We ran harmonic transition-state theory on RPBE//rev-vdW-DF2 on the reaction Ru(EtCp)2* → Ru(EtCp)* + (EtCp)* on Ru(10-15) precovered with 1.2 (EtCp) per nm² (1.69 nm² cell) (remark: an adsorbed state may be short-lived; may be too fast, as any rise to the separated fragments isn't counted; the reactant is unbound in this method, so this means little) and found that its base-10 logarithm of the forward reaction rate constant in s⁻¹ at 200 °C is 13.0, its base-10 logarithm of the forward reaction rate constant in s⁻¹ at 300 °C is 13.1 and its base-10 logarithm of the forward reaction rate constant in s⁻¹ at 400 °C is 13.1.
When the surface reaction cyclo[C(CC)CCH(O)CHCHCH](ads) → cyclo[C(CC)CCH(O)CCHCH](ads) + H(ads) on Mo(111) is calculated with harmonic transition-state theory on optB88-vdW//rev-vdW-DF2 (remark: the same calculation in rev-vdW-DF2 missed its lab check on barriers), the base-10 logarithm of the forward reaction rate constant in s⁻¹ at 200 °C is -0.6, the base-10 logarithm of the forward reaction rate constant in s⁻¹ at 300 °C is 1.9, the base-10 logarithm of the forward reaction rate constant in s⁻¹ at 400 °C is 3.6 and the log₁₀(k_−1/s⁻¹), reverse step, per site with θ = 1 for each reacting adsorbate, T = 300 °C is 3.8.
When the elementary step *SiOC(CH3)(CHC(CH3)(O)) → *acac + *Si over Rh(211) (acac: acetylacetonate) is calculated with harmonic transition-state theory on RPBE//rev-vdW-DF2, the base-10 logarithm of the forward reaction rate constant in s⁻¹ at 200 °C is 3.6, the base-10 logarithm of the forward reaction rate constant in s⁻¹ at 300 °C is 5.4, the base-10 logarithm of the forward reaction rate constant in s⁻¹ at 400 °C is 6.6 and the log₁₀(k_−1/s⁻¹), reverse step, per site with θ = 1 for each reacting adsorbate, T = 300 °C is 5.4.